{"compound": "N adatom on Ru(0001) already carrying 11.8 O atoms/nm²", "system": "lateral cell area: 1.02 nm²", "method": "rev-vdW-DF2", "shortest N-Ru distance (adsorbate N, surface Ru) [Å]": 1.92}
{"compound": "NMe3 adsorbed on bare RuAl(110)", "system": "coverage 1.00 per nm², intact", "method": "vdW-DF2", "shortest adsorbate–surface N–Ru distance [Å]": 2.55}